Computed values

When MgZnO2 (R-3m) is calculated with DFT-PBEsol, the relative energy vs. the C2/m polymorph is 3.51 meV/atom. We ran BLYP on t-hafnium oxide (remark: doubtful: it includes the strain energy of another functional's geometry) and found that its relative energy vs. the C2/m polymorph is 47.02 meV/atom. When ScGaO3 (Pnma) is calculated with DFT-PBEsol, the relative energy vs. the C2/m polymorph is -29.34 meV/atom. We ran DFT-r2SCAN on HZO (HfZrO4) (Cmmm) (remark: doubtful: it includes the strain energy of another functional's geometry) and found that its relative energy vs. the C2/m polymorph is -17.97 meV/atom. We ran DFT-PBE on tantalum pentoxide (Ta2O5) (Pmmn) (remark: doubtful: it includes the strain energy of another functional's geometry) and found that its relative energy vs. the C2/m polymorph is -88.13 meV/atom. We ran PBE+D3(BJ) on LiNbO3-type zinc metastannate (R3c) (remark: doubtful: it includes the strain energy of another functional's geometry) and found that its relative energy vs. the C2/m polymorph is -50.60 meV/atom. When indium vanadate-V is calculated with PET-MAD-S 1.6 (machine-learned potential), the relative energy vs. the C2/m polymorph is 26.87 meV/atom. When β-LiAsSe2 is calculated with PET-MAD-S 1.6 (machine-learned potential), the relative energy vs. the C2/m polymorph is -8.34 meV/atom.